Computed values

AM05 predicts that Ca2MnBiO6 in C2/m, no. 12 has a DOS near EF (about ±0.4 eV) of 0.218 states/eV per atom, an electron spin polarization in an energy window around EF of 17.76 % and a max. atomic spin moment ms of 2.673 Bohr magnetons.

GGA-PBEsol gives an In substitutional on Zr (6-fold site) in Zr3AlC2 MAX phase in P63/mmc, no. 194 (substitution level 1/18) an energy of substitution of 5.43 eV.

TASK gives SrBe2PAs(100) surface in I4mm, no. 107 (3.7 Å thin film) (remark: doubtful: the cells may differ in a second way, such as a distortion that only some of them made, so their differences needn't come from the stated change) an ionisation energy of 4.50 eV.

r²SCAN predicts that Li2CuTaTe4 in P-42m, no. 111 (remark: doubtful) has a directionally averaged hole effective mass (harmonic mean) of 1.065 m₀.